Calculated properties

compound, symmetry, case, functional, remark, surface formation energy [J m-2]
MgPbO2(100) slab, P4/nmm, 4.8 Å film, vdW-DF-cx, doubtful: it includes the strain energy of another functional's geometry, 1.4
WC-type tantalum arsenide(11-20) slab, -, 8.4 Å film, PBE, doubtful: it includes the strain energy of another functional's geometry, 2.0
rutile zinc fluoride(110) slab, -, 13.3 Å film, WC, -, 0.5
B1 aluminum nitride(001) slab, -, 10.1 Å film, MACE-MPA-0 (machine-learned potential), -, 1.3
Ni3Sn2Bi2(001) slab, C2/m, 10.4 Å film, LDA, -, 0.8
Ce2NAs(11-20) slab, R-3m, 5.6 Å film, PET-OMat-S (machine-learned potential), -, 0.9
cotunnite (lead chloride), -, "(100) surface, 7.5 Å film", PBEsol, -, 0.4
HfZrCN(11-20) slab, P3m1, 4.8 Å film, PBE, -, 2.8
Cd3Se2S(100) slab, Imm2, 4.3 Å film, r2SCAN, doubtful: it includes the strain energy of another functional's geometry, 0.3
Au3Cd, Pm-3m, "(111) surface, 9.7 Å film", MS2, doubtful: it includes the strain energy of another functional's geometry, 1.0
HfWO4(010) slab, Cmmm, 10.5 Å film, PET-OMAD-S (machine-learned potential), -, 1.1
PtSeTe(11-20) slab, P3m1, 9.8 Å film, PBE, -, 0.7
W4Mo3(101) slab, I4/mmm, 9.3 Å film, MACE-MPA-0 (machine-learned potential), -, 3.7
Ga2AlAsSb2(100) slab, Imm2, 4.3 Å film, PBE, -, 0.4
antifluorite lithium sulfide(110) slab, -, 8.1 Å film, PBE, -, 0.5
ordered Cd0.5Zn0.5Se(11-20) slab, R3m, 12.6 Å film, r2SCAN, doubtful: it includes the strain energy of another functional's geometry, 0.3